Calculated properties

bare (001) surface of monoclinic HfO₂, Si atom (in C3H9Si; bonded to 3 C, and to O of the surface) of reacted SiHMe3 (split into C3H9Si (on Hf and O) and H (on Hf)), adsorption density 0.95 nm⁻² by PBEsol ΔSCF on r²SCAN+rVV10 geometries (remark: not checked against measurements; the surface is metastable, as it has a lower form; other products may be lower) → core-level Si 2p3/2 binding-energy shift (relative to Si bonded to H and 3 C in gaseous SiHMe3) 0.51 eV
ZrSiO₄ in the amorphous state, one Ar atom by transition-state theory on r²SCAN+rVV10 (remark: not checked against measurements; a learned potential made the glass; uncertain by an order of magnitude or more; a real film may be far more permeable) → base-10 logarithm of the dilute-gas permeability P in mol/(m s Pa) at 25 °C, median across 5 cells -58.4, base-10 logarithm of the dilute-gas permeability P in mol/(m s Pa) at 200 °C, median across 5 cells -42.1, base-10 logarithm of the dilute-gas permeability P in mol/(m s Pa) at 400 °C, median across 5 cells -33.8, base-10 logarithm of the dilute-gas permeability P in mol/(m s Pa) at 900 °C, median across 5 cells -25.5
Ag (space group Fm-3m), Nᵢ center, N absorbed from N₂ gas into its preferred site, coordinated to 6 Ag by r2SCAN (remark: this method missed its lab check on heats of solution) → energy of solution ΔE_sol (ZPE not included) 3.18 eV, heat of solution with zero-point correction 3.18 eV
amorphous In-Ga-Zn oxide (In:Ga:Zn = 3:2:1), O atom (neighbours Ga at 2.09 Å (which has 5 O), In at 2.12 Å (5 O), In at 2.13 Å (6 O), In at 2.24 Å (6 O)), defect-free, quenched sample 4, 1 eV broadening, energy scale calibrated to ZnO's measured peak by r²SCAN with half a core hole (remark: such values missed their lab check; a learned potential made the glass) → photon energy at which the O K-edge absorption cross section first reaches 0.25 Mb 531.77 eV, center of gravity of the O K-edge absorption from 528 to 548 eV 538.67 eV, O K-edge XAS peak position (1st of 2 peaks) 533.7 eV, O K-edge XAS peak position (peak 2 of 2) 539.6 eV
protonolysis reaction MoF₆ + CH₃C(O)OH → Mo(CH₃C(O)O)F₅ + HF in the gas phase by ωB97X-D3(BJ) → 298 K reaction entropy at 1 bar -1.8 J/(mol K), zero-point energy correction to the reaction enthalpy -9.2 kJ mol⁻¹
La₂Si₂O₇ in the amorphous state, reaction Si-O + H2S → Si-SH + H-O of one molecule with one Si-O bond, for one 1.61 Å Si–O bond chosen for a low-energy transition state, attacked Si bonded to 4 O, leaving O bonded to 1 Si and 2 La at 99° and 109° to that bond by PBE0-D3(BJ) on r²SCAN+rVV10 geometries (remark: not checked against measurements; a learned potential made the glass; other bonds change too; the search is unsure in glasses with a metal) → initial-state energy (molecule next to the bond) referenced to the free gas and the bare glass 0.91 eV
low-cristobalite SiO₂(101) (single-silanol coverage: 4.9 nm⁻²), band of the torsion of OH bonded to Mo (mixed with the bend of OH bonded to Mo; the higher in wavenumber of 2 such; one mode per cell) at the reacting site after the step O-MoCl3(OH)* + H2O → O-MoCl2(OH)2* + HCl (earlier: MoCl5 binds at O-H and loses Cl as HCl, then H2O replaces the grafted group's Cl with OH, releasing HCl), 1.6 nm² supercell by rev-vdW-DF2 (remark: such values missed their lab check in r2SCAN+rVV10; the product may have lower forms; less sure, as it couples to atoms that were held) → harmonic frequency ω 766 cm-1
Ru (space group P6₃/mmc), free-standing (0001) nanofilm (thickness 2.99 nm), slab of 14 atomic layers, ordered H adlayer (7.9 atoms/nm²) on the top surface by r2SCAN → adsorbate height h_H measured from the film's topmost atom 1.04 Å, smallest H adatom–Ru nearest-neighbour separation 1.87 Å
individual Mg atom on an uncovered AlN(10-10) substrate, unreacted with the surface by PBEsol (remark: the same calculation in r2SCAN+rVV10 missed its lab check) → adsorption energy relative to the isolated gas-phase atom (positive = exothermic) 1.44 eV
amorphous In-Zn oxide (In:Zn = 2:1), O atom (bonded to 3 In; 3.34 Å from the defect) at an O vacancy with one H 3.1 Å away (charge -1; as H on metal; the missing O was bonded to 3 In; the metals nearest to the vacant site are In at 1.5 Å, In at 2.1 Å, In at 2.4 Å, Zn at 2.4 Å and In at 3.6 Å) by r2SCAN (remark: not checked against measurements; a learned potential made the glass; it may ionize in a larger cell; metals trap two of the electrons, and in HSE06 such forms are almost never as stable as charge +1; includes a lasting rearrangement of the glass; without the cell's charged background, about 0.2 eV higher per unit of positive charge; with the core hole its sign may differ) → initial-state O 1s core-level binding energy shift relative to the O average in the defect-free film -0.11 eV, initial-state O 1s core-level shift (CLS) from the same atom's binding energy in the pristine structure 0.10 eV
amorphous indium zinc oxide with an atomic In:Zn ratio of 1:1, O atom (bonded to 3 In; to 4 In without the defect; 3.91 Å from the defect) at an O vacancy holding two H (charge +2; as one H on metal and a hydroxyl; the missing O was bonded to 2 In and 2 Zn; nearest metals Zn at 1.9 Å, In at 2.1 Å, Zn at 2.6 Å, In at 3.0 Å and In at 3.6 Å) by LAK on r²SCAN geometries (remark: such values missed their lab check; a learned potential made the glass) → nuclear quadrupole coupling constant C_Q of ¹⁷O 4.11 MHz
LaAlO₃ in the amorphous state, reaction Al-O + CH3OH → Al-OCH3 + H-O of one molecule with one Al-O bond, site-averaged over 3 representative bonds by PBE0-D3(BJ) on r²SCAN+rVV10 geometries (remark: the same calculation in r2SCAN+rVV10 missed its lab check on reaction energies; a learned potential made the glass; the search is unsure in glasses with a metal; many such bonds gave no path; at some sites the attacked bond doesn't fully break) → energy of the product minus that of the free molecule plus the empty glass 1.98 eV
amorphous indium gallium oxide with an atomic In:Ga ratio of 1:1, Ga atom (bonded to 4 O at 1.85 to 1.89 Å), pristine, quenched model 7 by HSE06 on r²SCAN geometries (remark: such values missed their lab check; a learned potential made the glass) → ⁷¹Ga quadrupolar coupling constant C_Q -10.9 MHz
SiO₂-covered Si(110), O vacancy (charge 0; 3.4 Å into the amorphous SiO2 from the interface; nearest its centre are Si at 1.4 Å, Si at 1.4 Å and O at 2.4 Å) in a stack by PBEsol on HSE06 geometries (remark: atoms' shifts narrowly missed their lab check; one small model of the interface) → defect-induced initial-state Si 2p core-level shift for one atom 4.1 Å from the defect center -0.02 eV
pristine Cu(111), N atom (bonded to C and W) of intact adsorbed W(NtBu)2(NMe2)2, adsorption density 0.67 nm⁻² by r²SCAN on r²SCAN+rVV10 geometries (remark: a charge-transfer final state, so the main line may lie higher) → q_Bader(N) with the core hole (hole charge included) -1.13 e, gain in QTAIM electron population of the adsorbate due to the core hole (exaggerates the charge transfer) 0.80
TiSi₂ (space group Cmcm), V_Ti–He complex, He coordinated by 10 Si, vacancy formation energy included, He referenced to He gas and removed Ti to elemental Ti by PBEsol on rescaled r²SCAN geometries (remark: not checked against measurements) → energy of solution ΔE_sol (ZPE not included) 3.97 eV, solution energy including r2SCAN zero-point energy 4.07 eV
metathesis reaction NbF₅ + GeH₄ → NbHF₄ + GeH₃F in the gas phase by CCSD(T)//ωB97X-D3(BJ) (remark: not checked against measurements) → 298 K reaction enthalpy 109.0 kJ mol⁻¹
SiI₃OCH₃ on Si-terminated HfSi(210) (b < c < a setting) by RPBE//rev-vdW-DF2 (remark: the same calculation in rev-vdW-DF2 missed its lab check on binding energies; an adsorbate has partly split; some starts fell apart, so it may be short-lived) → harmonic free energy of adsorption at 10 Pa and 200 °C 0.10 eV, harmonic free energy of adsorption at 10 Pa and 300 °C 0.36 eV, harmonic free energy of adsorption at 10 Pa and 400 °C 0.62 eV
elementary step WF₆* → WF₅* + F* on the Si termination of tetragonal WSi₂(112) at 6.4 nm⁻² Cl precoverage, 1.24 nm² surface supercell by r²SCAN+rVV10//rev-vdW-DF2 (remark: the same calculation in rev-vdW-DF2 missed its lab check on clean surfaces' barriers; the layer has a lower arrangement that the search missed; the surface itself rearranges; may include a further rebuilding of the surface) → TS energy vs. gas-phase reactant 0.14 eV
ScF3(100) at its fivefold site, ligand transfer F* + SiCl2(CH3)2 → Cl* + SiFCl(CH3)2, which hands Cl to a top Sc atom (originally bonded to 5 F), 1.62 nm² cell by rev-vdW-DF2//r²SCAN+rVV10 (remark: not checked against measurements) → E(most strongly bound state found) − E(separated reactants) -1.30 eV, reaction energy from the most strongly bound state found to the separated products 1.00 eV
Nb (space group Im-3m), Be impurity by optB86b-vdW on r²SCAN geometries (remark: the same calculation in r2SCAN missed its lab check) → equilibrium activation energy for diffusion by the interstitial mechanism, relative to its most stable site 1.77 eV
amorphous gallium zinc oxide with an atomic Ga:Zn ratio of 5:1, O atom (neighbours Ga at 1.87 Å (which has 4 O), Ga at 1.88 Å (5 O), Ga at 1.98 Å (4 O); 2.66 Å from the defect) at interstitial H (charge -1; as H on metal; nearest metals Ga at 1.5 Å, Ga at 2.4 Å, Ga at 2.6 Å, Ga at 3.0 Å and Ga at 3.1 Å) by LAK on r²SCAN geometries (remark: such values missed their lab check; a learned potential made the glass; usually not the lowest form at this charge) → nuclear quadrupole coupling constant C_Q of ¹⁷O 3.47 MHz, η (EFG) 0.53
reaction Ni(tmeda)Cl2* → Ni(CH3N(CH2)CH2CH2N(CH3)CH3)Cl2* + H* on Al/Ni-terminated NiAl(110) precovered with 21.9 Ni per nm², 1.64 nm² cell, tmeda: tetramethylethylenediamine by harmonic transition-state theory on RPBE//rev-vdW-DF2 (remark: may include the slab's own magnetism; the program warned about an electronic state; may be too fast, as any rise to the separated fragments isn't counted; may be bound too weakly, as this method favours another spin) → log10 of the reactive sticking probability at 300 °C -5.4
the reaction H2O* → OH* + H* on Ir(211) precovered with 1.6 acac per nm², 1.82 nm² cell, acac: acetylacetonate by rev-vdW-DF2 (remark: this method missed its lab check on clean surfaces' barriers; the layer has a lower arrangement that the search missed; counts from the reactant's rearranged layer; the top may be too high, as its layer is in a higher form than the reactant's; the search may have missed a lower arrangement of the layer; the clean surface's cell may differ in width) → ΔΔE_TS (covered − clean, each vs. gas phase) 0.05 eV